Computed values

In2Te2S [Imm2], (110) surface by DFT (r2SCAN) -> surface energy γ 0.33 J/m²
rhombohedral PbSi3Te4 [R3m] by r2SCAN+rVV10 with the gap of HSE06, with independent particles -> thin-film extinction coefficient (k) at λ = 248 nm 2.56, film refractive index at 248 nm 1.40